* melt-quenched amorphous Hf0.5Al0.39Si0.11O1.805: r²SCAN (remark: a learned potential made the glass) low-frequency dielectric constant 13.6
* melt-quenched amorphous Hf0.42Si0.24Zr0.23Al0.11O1.945: r²SCAN (remark: a learned potential made the glass) low-frequency dielectric constant 14.0
* melt-quenched amorphous Al0.55Si0.36Y0.09O1.68: HSE06 (remark: a learned potential made the glass) calculated band gap (tail states included) 5.57 eV
* melt-quenched amorphous La0.88Al0.12O1.5: r2SCAN with HSE06's shift (remark: a learned potential made the glass) calculated optical band gap (Tauc) 5.11 eV, refractive index at 633 nm 2.048
* melt-quenched amorphous Al0.37Hf0.35Zr0.28O1.815: r2SCAN+rVV10 (remark: a learned potential made the glass) density 6.320 g/cm3, elastic modulus 143 GPa, ⟨CN_cation⟩ 5.75, mean bond distance 2.025 angstrom, ΔE_form -3.52 eV per atom
* melt-quenched amorphous Si0.52Na0.31Al0.17O1.45: r2SCAN with HSE06's shift (remark: a learned potential made the glass) calculated optical band gap (Tauc) 5.97 eV, refractive index at 633 nm 1.490
* amorphous Hf43Zr24Mg19Si14 oxide: r2SCAN with HSE06's shift (remark: a learned potential made the glass) calculated optical band gap (Tauc) 5.53 eV, refractive index at 633 nm 1.979
* melt-quenched amorphous La0.44Zr0.35Al0.21OxNy (N/(N+O) = 0.5): r2SCAN with HSE06's shift (remark: a learned potential made the glass) calculated optical band gap (Tauc) 3.25 eV, refractive index at 633 nm 2.371
* melt-quenched amorphous Ge43Se40Te17: r²SCAN (remark: a learned potential made the glass) low-frequency dielectric constant 16.7
* melt-quenched amorphous Al0.51Sc0.49O1.5: r²SCAN (remark: a learned potential made the glass) low-frequency dielectric constant 14.6
* melt-quenched amorphous In0.45Zn0.39Ga0.1Ge0.06O1.335: r2SCAN+rVV10 (remark: a learned potential made the glass) density 6.175 g/cm3, elastic modulus 106 GPa, ⟨CN_cation⟩ 4.93, mean bond distance 2.061 angstrom, ΔE_form -1.73 eV per atom
* melt-quenched amorphous Si0.89N0.11 (2.247 g/cm3): r2SCAN+rVV10 (remark: a learned potential made the glass) elastic modulus 116 GPa, mean coordination number 3.84, mean bond distance 2.279 angstrom, ΔE_form 0.0837 eV per atom, P -3.0 GPa
* melt-quenched amorphous In0.2Ge0.3Te0.5: r2SCAN with HSE06's shift (remark: a learned potential made the glass) refractive index at 1550 nm 4.473
* melt-quenched amorphous La0.65Si0.18Nb0.17O1.76: r2SCAN+rVV10 (remark: a learned potential made the glass) density 5.487 g/cm3, elastic modulus 81.3 GPa, ⟨CN_cation⟩ 6.35, mean bond distance 2.325 angstrom, ΔE_form -3.51 eV per atom
* amorphous Si59C41 at 2.474 g/cm³: r2SCAN+rVV10 (remark: a learned potential made the glass) elastic modulus 184 GPa, mean bond distance 2.014 angstrom, ΔE_form 0.283 eV per atom, P -7.3 GPa
* amorphous 66SiO2-20MgO-14GeO2 (mol%): r2SCAN+rVV10 (remark: a learned potential made the glass) density 2.629 g/cm3, elastic modulus 69.2 GPa, ⟨CN_cation⟩ 4.11, mean bond distance 1.724 angstrom, ΔE_form -2.77 eV per atom
* amorphous 53.7In2O3-26ZnO-8.9Ga2O3-11.4SnO2 (mol%): r²SCAN (remark: a learned potential made the glass) low-frequency dielectric constant 14.5
* melt-quenched amorphous Si0.8Al0.12Ca0.08O1.86: r2SCAN with HSE06's shift (remark: a learned potential made the glass) calculated optical band gap (Tauc) 7.15 eV, refractive index at 633 nm 1.501
* melt-quenched amorphous Al0.82Y0.13Hf0.05O1.525: r²SCAN (remark: a learned potential made the glass) low-frequency dielectric constant 10.7
* amorphous Si88Al12 oxynitride with 53% N: r2SCAN+rVV10 (remark: a learned potential made the glass) density 2.822 g/cm3, elastic modulus 173 GPa, ⟨CN_cation⟩ 4.02, mean bond distance 1.712 angstrom, ΔE_form -1.88 eV per atom
* melt-quenched amorphous In0.75Mg0.25O1.375: r²SCAN (remark: a learned potential made the glass) low-frequency dielectric constant 14.3
* amorphous Hf50Sr27Ba18Si5 oxide: r²SCAN (remark: a learned potential made the glass) low-frequency dielectric constant 15.5
* amorphous Hf95Zr5 oxynitride with 31% N: r²SCAN (remark: a learned potential made the glass) low-frequency dielectric constant 23.2
* melt-quenched amorphous As17Ga6S12.3Se64.7: r2SCAN+D3 (remark: a learned potential made the glass) calculated electronic band gap ignoring tail states 1.58 eV